- isolated W adatom on Cu(100) under 1.5% biaxial tensile strain: r2SCAN+rVV10 (remark: functionals disagree on its spin) shortest interatomic distance to Cu at the top of the lowest hopping barrier 2.40 Å, height above the topmost atom of the clean surface at the saddle point of the lowest-barrier hop 1.84 Å, Bader charge at the saddle point of the lowest-barrier hop 0.23 e, magnitude of the adatom's Hirshfeld spin moment at the transition state of the lowest-barrier hop 3.82 μ_B